Simulation summary

- clean TiN(100), H2 adsorbed on a full inhibitor layer of 1,3-dimethylimidazol-2-ylidene (bound by IMe → C5H7N2* + ½ H2; 3.4 per nm²), simulation cell cross-section 1.78 nm²: optB88-vdW//r²SCAN+rVV10 (remark: r2SCAN+rVV10 missed its lab check on layers' densities and losses) adsorption energy for molecular (undissociated) adsorption, negative if favorable -0.10 eV
- a-HfO2 (6.7 OH/nm²), HfCl4 adsorbed on a full inhibitor layer of pivalic acid (bound by tBuCOOH + OH* → C5H9O2* + H2O; 3.3 per nm²), less one molecule per cell,, simulation cell cross-section 1.19 nm²: HSE06-D3(BJ)//r²SCAN+rVV10 (remark: not checked against measurements; includes a rearrangement of the surface; one patch of a glass that a learned potential made) adsorption energy for molecular (undissociated) adsorption, negative if favorable -2.15 eV
- Si-CH3-terminated amorphous SiO2 (4.1 groups per nm²), bis(cyclopentadienyl)ruthenium adsorbed, simulation cell cross-section 1.45 nm²: rev-vdW-DF2//r²SCAN+rVV10 (remark: not checked against measurements; one patch of a glass that a learned potential made; the slab may have a lower form) adsorption energy for molecular (undissociated) adsorption, negative if favorable -0.49 eV
- clean (111) surface of copper, HfCl4 adsorbed on a full inhibitor layer of butanoic acid (bound by nPrCOOH → C4H7O2* + ½ H2; 6.1 per nm²), simulation cell cross-section 1.48 nm²: r²SCAN+rVV10 (remark: not checked against measurements) adsorption energy for molecular (undissociated) adsorption, negative if favorable -0.36 eV
- clean (0001) surface of ruthenium, H2O adsorbed on a full inhibitor layer of isopropanol (bound by iPrOH → C3H7O* + ½ H2; 3.8 per nm²), simulation cell cross-section 1.57 nm²: RPBE//r²SCAN+rVV10 (remark: r2SCAN+rVV10 missed its lab check on layers' densities and losses; includes a rearrangement of the surface) adsorption energy for molecular (undissociated) adsorption, negative if favorable 0.12 eV
- clean (110) surface of tungsten, tetrakis(dimethylamido)hafnium adsorbed on a full inhibitor layer of (dimethylamino)dimethyl(octyl)silane (bound by SiMe2(nOct)(NMe2) → SiC11H26N* + CH3*; 1.3 per nm²), less one molecule per cell,, simulation cell cross-section 1.48 nm²: r²SCAN+rVV10 (remark: not checked against measurements) adsorption energy for molecular (undissociated) adsorption, negative if favorable -1.14 eV